bare NiSi(010), in the setting Pnma, whose b is the shortest axis, surface Ni atom (bonded to 4 Si, and to S of the adsorbate; level with the adsorbate-free surface's top heavy atom) beside adsorbed atomic S, coverage 0.89 per nm²; r2SCAN ΔSCF on r2SCAN+rVV10 geometries (remark: its lab check passed, but had no case like this; the thin slab distorts; the surface is metastable, as it has a lower form; a bond of the surface opens); XPS chemical shift of Ni 2p3/2 from the substrate component: -0.74 eV; Ni 2p3/2 BE shift from the substrate line (initial-state part only): -0.70 eV; final-state (screening) contribution to the Ni 2p3/2 binding energy shift from the substrate line: -0.04 eV